DFT results

formula & space group & method & formation energy [eV/atom] \\
\hline
BeZn₁₅O₁₆ & Cm & LDA & -1.75 \\
Cu₃PtY₄ & Pmm2 & r2SCAN & -0.53 \\
La8TiIr24Ga15 & Cmm2 & r2SCAN & -0.76 \\
InNb3O9 & Cc & r2SCAN & -2.68 \\
TlRh₂Lu & Fm3̄m & r2SCAN & -0.62 \\
ZrHfSb & I4/mmm & r2SCAN & -0.65 \\
Cu₁₁Sr & I4₁/amd & r2SCAN & -0.01 \\
Ni₂Se & P4/nmm & r2SCAN & -0.01 \\